Computed values

compound, symmetry, functional, result
Co2Al9, #14, r²SCAN, ρλ product along the least favorable axis 38.9 ×10⁻¹⁶ Ω m²
AuInF6, #92, r²SCAN, principal component of the electric field gradient at the indium site 12.4 ×10²¹ V/m²; quadrupole asymmetry parameter for indium 0.31; In quadrupolar coupling constant CQ (absolute value) 231 MHz; In NQR frequency ν_NQR (highest line) 38.2 MHz